- PtNi2 (P21/m), (010) surface, 4.0 Å film: GGA-PBEsol work function 4.5 eV
- t-ZrO2 (100) surface, thickness t = 7.2 Å: HSE06@PBE computed smallest direct gap 5.373 eV; vs measured: ZrO2 (tetragonal, P42/nmc): smallest direct gap = 5.87 eV (film, nanostructure, 5 nm layers in Al2O3 nanolaminate, Al2O3 absorption subtracted, optical transmission and reflection)